According to r²SCAN+rVV10 on r²SCAN geometries, an excess Mn atom dissolved in fluorosilicate glass (SiOF) at 7% F (charge +1, mean over cells) (remark: not checked against measurements; the glass is a bond-switching model) has an energy barrier to migrate 10 Å from the most stable site of 0.77 eV.

At the DD-PBE0 on r²SCAN geometries level, silver interstitial in amorphous Si4O5N2 (charge +1, mean over cells) (remark: not checked against measurements; a learned potential made the glass) shows an energy barrier to migrate 10 Å from the most stable site of 0.90 eV.

According to r2SCAN meta-GGA, molybdenum interstitial in amorphous As2Se3 (charge 0, mean over cells) (remark: not checked against measurements; a learned potential made the glass; a saddle is unconfirmed; a lower path may be missing; the guest binds to a flaw of the glass in some cells; the glass settles at the lowest site, which raises the barrier) has an energy barrier to migrate 10 Å from the most stable site of 2.43 eV.

According to r2SCAN meta-GGA, gallium interstitial in amorphous La2O3 (charge +3, mean over cells) (remark: not checked against measurements; a learned potential made the glass) has an energy barrier to migrate 10 Å from the most stable site of 3.27 eV.

At the r2SCAN meta-GGA level, Ag interstitial in hydrogenated amorphous silicon carbonitride (a-SiCN:H, 39 at.% H) (charge 0, mean over cells) (remark: not checked against measurements; the glass is a bond-switching model) shows an energy barrier to migrate 10 Å from the most stable site of 0.69 eV.

According to HSE06 on r²SCAN geometries, an interstitial Au atom in organosilicate glass (SiCOH) with 25% CH2 bridges (charge 0, mean over cells) (remark: not checked against measurements; the glass is a bond-switching model) has an energy barrier to migrate 10 Å from the most stable site of 0.67 eV.

At the r2SCAN meta-GGA level, an extra Mn atom in amorphous InGaZnO4 (charge +3, mean over cells) (remark: not checked against measurements; a learned potential made the glass; a lower path may be missing) shows an energy barrier to migrate 10 Å from the most stable site of 3.09 eV.

According to r²SCAN+rVV10 on r²SCAN geometries, interstitial Ge in amorphous SiOCN containing 11% H (charge 0, mean over cells) (remark: not checked against measurements; the glass is a bond-switching model; a lower path may be missing) has an energy barrier to migrate 10 Å from the most stable site of 2.71 eV.

According to HSE06 on r²SCAN geometries, an extra Rh atom in amorphous sp²-bonded BN (charge +1, mean over cells) (remark: not checked against measurements; the glass is a bond-switching model; the guest binds to a flaw of the glass in some cells; a saddle is unconfirmed) has an energy barrier to migrate 10 Å from the most stable site of 2.82 eV.

According to HSE06 on r²SCAN geometries, interstitial Ni in H-free amorphous SiOC at 9% C (charge +1, mean over cells) (remark: not checked against measurements; the glass is a bond-switching model) has an energy barrier to migrate 10 Å from the most stable site of 1.20 eV.

According to PBEsol on r²SCAN geometries, titanium interstitial in amorphous Ga2O3 (charge +4, mean over cells) (remark: not checked against measurements; a learned potential made the glass; a lower path may be missing) has an energy barrier to migrate 10 Å from the most stable site of 4.72 eV.

At the r²SCAN+rVV10 on r²SCAN geometries level, an extra Ti atom in amorphous Al2O3 (charge 0, mean over cells) (remark: not checked against measurements; a learned potential made the glass; charge or spin leaves the guest in some cells; a lower path may be missing) shows an energy barrier to migrate 10 Å from the most stable site of 2.92 eV.

At the DD-PBE0 on r²SCAN geometries level, cobalt interstitial in amorphous La2O3 (charge +1, mean over cells) (remark: not checked against measurements; a learned potential made the glass; the glass settles at the lowest site, which raises the barrier; a lower path may be missing) shows an energy barrier to migrate 10 Å from the most stable site of 2.88 eV.

According to DD-PBE0 on r²SCAN geometries, strontium interstitial in amorphous Ta2O5 (charge +2, mean over cells) (remark: not checked against measurements; a learned potential made the glass; a lower path may be missing) has an energy barrier to migrate 10 Å from the most stable site of 3.03 eV.

According to DD-PBE0 on r²SCAN geometries, platinum interstitial in amorphous Si3N4 (charge 0, mean over cells) (remark: not checked against measurements; a learned potential made the glass; the guest binds to a flaw of the glass in some cells; a lower path may be missing; the glass settles at the lowest site, which raises the barrier) has an energy barrier to migrate 10 Å from the most stable site of 3.81 eV.